DFT-HSE06 run on 3C-SiC (F-43m), Be on Si's site, 3C polytype, charge 0, spin 1, about C2v symmetry, nucleus: Si with 4 C at 1.87 to 1.90 Å, 1.87 Å from the atom with the most spin, mean of 4 alike (remark: the isotropic part lacks core polarization) finished: ²⁹Si A-tensor principal component of least magnitude = 11.3 MHz, ²⁹Si hyperfine parameter A2 (principal values ordered by magnitude) = 12.6 MHz, ²⁹Si HF tensor principal value Aii (largest in magnitude) = 13.3 MHz
DFT-r2SCAN run on Ga2O3 with an amorphous structure, O atom (bonded to 3 Ga; 2.38 Å from the defect) at an O vacancy holding one H (charge -1; as H on metal; the missing O was bonded to 3 Ga; nearest metals Ga at 1.5 Å, Ga at 1.7 Å, Ga at 2.0 Å, Ga at 3.1 Å and Ga at 3.3 Å) (remark: such values missed their lab check; a learned potential made the glass; metals trap two of the electrons) finished: oxygen-17 quadrupolar coupling C_Q = 5.48 MHz, EFG asymmetry parameter η = 0.46
harmonic transition-state theory on r2SCAN+rVV10//rev-vdW-DF2 run on the reaction BHOC(CH3)(CHC(CH3)(O))* → BOC(CH3)(CHC(CH3)(O))* + H* on Rh(100) (remark: the same calculation in rev-vdW-DF2 missed its lab check on barriers) finished: log10 of the reverse rate constant in s⁻¹ at 300 °C, per site at unit coverages = 4.9
all-electron r2SCAN ΔSCF on r2SCAN+rVV10 geometries run on gaseous cyclohexene, C atom (bonded to 2 H and 2 C; C-C 1.50 to 1.53 Å; one of 2 alike), isolated molecule finished: ΔBE(C 1s) vs. gas-phase CH4 (reference C bonded to 4 H) = -0.35 eV
DFT-PBEsol run on HfO2 in the tetragonal P42/nmc phase with 3.12% aluminum and 3.12% phosphorus substitution on the cation sublattice, stress-free, one quasi-random Hf30AlPO64 cell (remark: not checked against measurements; the tetragonal cell is distorted, and is tetragonal only on average) finished: minimum pseudocubic lattice parameter = 5.041 Å, intermediate-length cell edge in the pseudocubic setting = 5.041 Å, longest pseudocubic lattice parameter = 5.169 Å
DD-r2SCAN run on cubic BAs (F-43m), Ni on B's site, net spin 3 μB at charge 0 and 2 μB at charge -1 finished: mass-weighted lattice relaxation ΔQ between the 0 and -1 charge states = 1.97 amu^½ Å, peak atomic displacement for the 0/-1 charge-state pair = 0.14 Å
DFT-r2SCAN run on CoSi (P213, #198), self-supporting film (orientation (111), thickness 1.77 nm), 28 atomic layers, unlike faces with the top one Co-terminated and cut 0.71 Å above the next Si layer, 300 K, current along [10-1], by projection on atomic spheres (remark: magnetic here, unlike the bulk, perhaps spuriously; functionals differ widely on its moments) finished: G_layer/G_total (ballistic, layer 19 from the top, Co) = 12.3 %, G_layer/G_total (ballistic, layer 20 from the top, Si) = 0.3 %, G_layer/G_total (ballistic, layer 21 from the top, Co) = 3.9 %, G_layer/G_total (ballistic, layer 22 from the top, Si) = 0.9 %, G_layer/G_total (ballistic, layer 23 from the top, Co) = 12.0 %, G_layer/G_total (ballistic, layer 24 from the top, Si) = 0.7 %
DFT (LDA) run on Zn,W co-doped antipolar orthorhombic Pbca ZrO2 with 6.25% Zn and 6.25% W on the cation sites, stress-free, one quasi-random Zr28Zn2W2O64 cell (remark: not checked against measurements) finished: energy above the polar orthorhombic phase (Pca2_1) = -6.3 meV per formula unit
DD-PBE0 on HSE06 geometries run on wurtzite AlN (P63mc, #186), pair made of a N monovacancy and Ca substituting for Al, charge +1, spin 1/2, about Cs symmetry finished: combined contribution of all aluminum atoms to the net spin magnetisation = 0.58 electrons, combined contribution of all calcium atoms to the net spin magnetisation = 0.16 electrons, combined contribution of all nitrogen atoms to the net spin magnetisation = 0.26 electrons
DFT-PBEsol run on interphase-boundary diffusion of Sn along coincidence-matched Ru(0001)/Ti-terminated TiN(111), matched at 16:13 surface cells, rotated by 13.9°, TiN strained by 0.3% and 0.3% (remark: the same calculation in r2SCAN missed its lab check; an idealized interface) finished: diffusion activation energy along [2-1-10], including any defect formation = 4.00 eV, diffusion activation energy along [01-10], including any defect formation = 4.00 eV, minimum activation energy over directions, referenced to bulk diffusion = -1.06 eV, minimum Qgb plus segregation energy, relative to lattice diffusion = -1.92 eV
HSE06 on r2SCAN geometries run on amorphous In-Ga-Zn-O (In:Ga:Zn = 1:4:1), O atom (bonded to 3 Ga and 1 Zn; 2.35 Å from the defect) at interstitial H (charge -1; as H on metal; nearest metals In at 1.8 Å, Ga at 2.2 Å, Ga at 2.5 Å, Ga at 2.7 Å and In at 2.8 Å) (remark: such values missed their lab check; a learned potential made the glass; usually not the lowest form at this charge; includes a lasting rearrangement of the glass) finished: oxygen-17 quadrupolar coupling C_Q = -4.16 MHz
LAK on r2SCAN geometries run on amorphous In-Ga-Zn-O (In:Ga:Zn = 3:1:2), O atom (of those within 4 Å) whose 1s level changes most at interstitial H (charge -1) (remark: such values missed their lab check; a learned potential made the glass; some sites aren't minima in HSE06; some sites include a lasting rearrangement of the glass; most sites probably have a lower form) finished: ¹⁷O NMR quadrupolar coupling magnitude abs(C_Q), averaged over 28 sites = 3.62 MHz, unsigned ¹⁷O QCC (C_Q), min. over 28 sites = 1.43 MHz, upper end of the range of ¹⁷O C_Q magnitudes across 28 sites = 5.98 MHz, ¹⁷O NQCC (C_Q) magnitude scatter (1σ, N = 28 sites) = 1.09 MHz
HISS run on monoclinic O2Zr (P21/c, #14), As substituting for O, on the O site with 4 Zr neighbours at a mean 2.21 Å, net spin 1 μB at charge +4 and 0 μB at charge +3 (remark: it has rearranged away from the named sites; one charge is never the lowest (negative U)) finished: mass-weighted lattice relaxation ΔQ between the +4 and +3 charge states = 2.04 amu^½ Å, peak atomic displacement for the +4/+3 charge-state pair = 0.10 Å
HSE06 ΔSCF on r2SCAN geometries run on amorphous In-Zn mixed oxide with a molar In-to-Zn ratio of 5:1, In atom (neighbours O at 2.06, 2.10, 2.14, 2.17 and 2.50 Å; nearest metal In at 3.15 Å; 2.62 Å from the defect) at interstitial H (charge +1; as a hydroxyl; nearest metals Zn at 2.4 Å, In at 2.6 Å, In at 2.7 Å, In at 3.0 Å and In at 3.1 Å) (remark: not checked against measurements; a learned potential made the glass; without the cell's charged background, about 0.2 eV higher per unit of positive charge) finished: In 3d XPS binding energy shift vs. the mean over In atoms in the defect-free film = 0.22 eV
LDA on r2SCAN+rVV10 geometries run on shorted MIM capacitor with a wurtzite Al0.67Sc0.33N(0001) dielectric and Mo(110) electrodes, 8 cation planes thick, ordered alloy with zigzag chains of the rarer cation, bcc Mo strained to fit the film, single domain, with 1/3 F added for each outermost cation at its top interface, polarized toward the top interface (remark: not checked against measurements) finished: ΔΦBn (top interface, vs. stoichiometric interface) = -0.07 eV
DFT-HSE06 run on wurtzite GaN (P63mc, #186), pair made of Cd substituting for Ga and Ca substituting for Ga, charge -1, spin 1/2, about Cs symmetry, nucleus: Ga with 4 N at 1.94 to 1.96 Å, 3.34 Å from the atom with the most spin finished: CQ(⁶⁹Ga) = 4.02 MHz, EFG asymmetry parameter η = 0.43, ∫(ρ↑ − ρ↓) dV over the atom's Voronoi cell = -0.002 electrons, p contribution to the site's PAW-sphere spin magnetisation = -0.001 electrons
HSE06 on r2SCAN geometries run on amorphous In-Zn mixed oxide with a molar In-to-Zn ratio of 2:1, In atom (bonded to 4 O and 1 H; to 5 O without the defect; 1.85 Å from the defect) at interstitial H (charge -1; as H on metal; nearest metals Zn at 1.8 Å, In at 1.9 Å, Zn at 2.3 Å, Zn at 2.9 Å and In at 3.5 Å) (remark: such values missed their lab check, which had only other elements; a learned potential made the glass; usually not the lowest form at this charge) finished: quadrupole coupling constant C_Q of ¹¹⁵In = 278 MHz
DFT-r2SCAN run on N6Ta5 (P63/mcm, #193), interstitial F, most stable site, F next to 6 N and 2 Ta, F taken from F2 gas (remark: not checked against measurements; the real crystal is probably full of vacancies, unlike this ideal one) finished: heat of solution without zero-point correction = -0.33 eV, heat of solution with zero-point correction = -0.29 eV
r2SCAN ΔSCF on HSE06 geometries run on amorphous InGaZn4O7 capped with amorphous Al2O3, Zn atom (bonded to 4 O at 1.89 to 2.21 Å; 2.1 Å from the defect's centre; 0.3 Å into the amorphous InGaZn4O7 from the interface) at an O vacancy (charge +2; 0.1 Å into the amorphous Al2O3 from the interface) in a stack (remark: atoms' shifts narrowly missed their lab check; one small model of the interface; includes a wider rearrangement of the stack) finished: EB(Zn 2p, with defect) − EB(Zn 2p, same atom without defect) = 1.28 eV
r2SCAN-D4//ωB97X-D3(BJ) run on reactant complex of the gas-phase protolysis Ta((CH3)3CN)(N(CH3)2)3 + (CH3)3CNH2 → Ta((CH3)3CNH)((CH3)3CN)(N(CH3)2)2 + HN(CH3)2, singlet (remark: not checked against measurements) finished: enthalpy change from the free reactants at 298 K = -36.9 kJ/mol
PBEsol on rescaled r2SCAN geometries run on TaN (Fm-3m), free-standing 3.08 nm thick (100) film, 14 atomic layers, 300 K, current along [001] (remark: not checked against measurements; partly reconstructed from the ideal cut) finished: ballistic electrical conductance per unit transverse length = 51.8 G₀/nm, specific ballistic conductance Gb/A = 1.31 ×10¹⁵ S/m², per-area ballistic conductance ratio (G/A)/(G/A)_bulk = 0.874, electrical conductivity normalized to the bulk value for the same constant relaxation time = 0.761
r2SCAN+rVV10 run on H-terminated Ge(110) (one H per top Ge atom) with 8.8 H per nm² replaced by Cl, reaction H(surface) + 1/2 Cl2(g) → Cl(surface) + 1/2 H2(g), 1.36 nm² cell (remark: this method missed its lab check on metals) finished: mean energy change of the reaction on going from zero to this coverage = -1.45 eV
transition-state theory on HSE06-D3(BJ)//r2SCAN+rVV10 run on OH-terminated α-cristobalite SiO2(101) with 4.9 OH nm⁻² as single silanols, reaction O-SiHMe2* + H2O → O-SiMe2(OH)* + H2 (co-reactant's ligand exchange; following O-H* + SiH2Me2 → O-SiHMe2* + H2; the grafted Si is bonded to one O of the surface), 1.63 nm² cell (remark: r2SCAN+rVV10 missed its lab check on barriers) finished: log10 of the gas-surface reaction rate per available site (s⁻¹) at a reactant partial pressure of 1 Torr and 100 °C = -11.0, log10 of the gas-surface reaction rate per available site (s⁻¹) at a reactant partial pressure of 1 Torr and 200 °C = -8.7, log10 of the gas-surface reaction rate per available site (s⁻¹) at a reactant partial pressure of 1 Torr and 300 °C = -7.2, log10 of the gas-surface reaction rate per available site (s⁻¹) at a reactant partial pressure of 1 Torr and 400 °C = -6.2, log10 of the first-order rate constant in s⁻¹ for barrier crossing from the adsorbed state at 100 °C = -8.8, log10 of the first-order rate constant in s⁻¹ for barrier crossing from the adsorbed state at 200 °C = -4.9
PBEsol on HSE06 geometries run on alpha-Al2O3 (R-3c, #167), pair made of interstitial H and Ca substituting for Al, charge -1, spin 1/2, about C1 symmetry, nucleus: O with 4 Al at 1.86 to 1.98 Å and 1 H at 2.06 Å, 2.06 Å from the atom with the most spin, the lower in isotropic coupling's size of 2 such (remark: this charge is never the stable one) finished: isotropic ¹⁷O hyperfine constant A_iso = -35.1 MHz, anisotropic ¹⁷O hyperfine coupling constant b (A∥ = a + 2b) = -8.96 MHz, eQV_zz/h at the ¹⁷O nucleus = 2.18 MHz, ∫(ρ↑ − ρ↓) dV over the atom's Voronoi cell = 0.052 electrons